According to r2SCAN with HSE06 band edges, Si on B's site in Cu2AlBS4 in I-4 has a zero-phonon line (ZPL) for hole capture at q = -1 of 2.13 eV, a Franck–Condon relaxation energy on hole trapping by the -1 charge state of 0.72 eV, a mean phonon energy ħω for hole capture at q = -1 of 23 meV, a lower bound on the Huang–Rhys factor S for hole capture in charge state -1 of 31.3, a crossing-point barrier for nonradiative multiphonon hole capture by the center in charge state -1 of 0.69 eV and an emission peak energy for radiative hole capture in charge state -1 of 1.41 eV. At the DFT-HSE06 level, a N-site vacancy adjacent to Y substituting for Al (V_N–Y_Al) in w-AlN (remark: shallow levels aren't counted) shows a most positive stable charge state of 3 e and a lowest stable net charge of -2 e. According to DFT-r2SCAN, a (311)-oriented surface of δ-NV (terminated by a half layer of N, with V beneath) has a work function φ of 4.30 eV. Experimentally, NV (Fm-3m) has a work function of 3.56 eV. At the DFT-r2SCAN level, Ga as a dilute alloying solute in AsNbSi in P4/nmm, no. 129 (remark: it replaces Si) shows an enthalpy of solution at saturation of 0.25 eV and a relaxation volume ΔV_rel of 1.9 Å³ per solute atom. At the DFT-r2SCAN level, the (0001) surface of YNiSn in P-62m (ending in Ni2Sn3 over Y3Ni) shows a work function φ of 4.65 eV. According to r2SCAN+rVV10 with HSE06 band edges, Ga on the In site (Ga_In) in GaIn7P8 in F-43m, no. 216 (site 4a at 0 0 0, in the growth that favours it most) has a formation energy E_f of the defect with charge 0 for a Fermi level at the top of the valence band of 0.02 eV. At the DFT-HSE06 level, a Ge-site vacancy adjacent to Hf substituting for Ge (V_Ge–Hf_Ge) in α-quartz GeO2 in P3121, no. 152 shows an E(0/-) - E_VBM of 3.01 eV and an E_CBM - E(0/-) of 2.46 eV. According to r2SCAN+U, a (110)-oriented surface of CrCsO7P2 in P21/c, no. 14 (O-terminated, with CsO and Cs beneath) has an outward displacement of the outermost O atoms relative to the slab centre of 0.00 Å.